| Crystal | Symmetry | System | Theory | Remark | Result |
|---|---|---|---|---|---|
| Si4CGe3 | P-4m2, No. 115 | point defect Sn(Ge) (site 1 of 2), 1 in 12 | PBEsol | - | near-Fermi-level density of states (DOS, window half-width ≈ 0.4 eV) 0.145 states/eV per atom |
| Ti4CSb2P | P-3m1, No. 164 | neutral point defect O(i), 32-atom cell | SCAN+rVV10 | - | near-Fermi-level density of states (DOS, window half-width ≈ 0.4 eV) 0.536 states/eV per atom |
| triclinic CuWO4 | P-1 | (110) surface, 3.4 Å film | PBEsol | not the ground state | conduction band minimum below the vacuum level 6.50 eV |
| LaAuSb | P6_3/mmc, No. 194 | point defect Sn(Sb), 1 in 12 | PBEsol | doubtful | energy of substitution 0.45 eV |